DFT results

Calculations on a Na(100)/HgIn(11-20) stack with r2SCAN+rVV10 yield a work of separation of 1.10 J m-2, a shortest distance across the interface of 3.06 Å and a contact potential across the interface of -1.40 eV.

With r2SCAN+rVV10, we obtain for a Sb(0001)/AlGa3N4(010) [wurtzite (11-20)] stack a shortest distance across the interface of 2.26 Å and an interface dipole (ID) of -0.392 eV.

With r2SCAN+rVV10, we obtain for a ScAl3(111)/Ge2ON2(100) stack a shortest distance across the interface of 1.90 Å and an interface dipole (ID) of -2.93 eV.

With r2SCAN+rVV10, we obtain for a Tc(0001)/Cu(111) stack a work of separation of 3.85 J m-2, a shortest distance across the interface of 2.47 Å and a contact potential across the interface of -0.315 eV.